Simulation summary

At the B2GP-PLYP-D3(BJ)//ωB97X-D3(BJ) level, gaseous Te(SH) (name: (sulfanyl)tellurium) (remark: not checked against measurements; a ground state's spin is unsure) shows an adiabatic ionization energy of 8.47 eV.
According to scalar-relativistic CCSD(T), a homonuclear pair of neutral iridium atoms in isolation (lowest state found, impact parameter b = 0, vs. Ecm) (remark: not checked against measurements; lacks spin-orbit coupling, which matters here) has a distance of closest approach at 3 eV of 1.744 angstrom, a distance of closest approach at 10 eV of 1.617 angstrom, a distance of closest approach at 30 eV of 1.446 angstrom, a distance of closest approach at 100 eV of 1.223 angstrom and a distance of closest approach at 300 eV of 1.006 angstrom.